DFT results

Compound, System, Functional, Remark, Molecular adsorption energy (negative if bound) [eV]
amorphous SiO2 with 4.1 OH per nm², "aniline adsorbed, 1.45 nm² cell", ωB97M-V//r2SCAN+rVV10, not checked against measurements; one patch of a glass that a learned potential made; the slab has a lower form, -1.17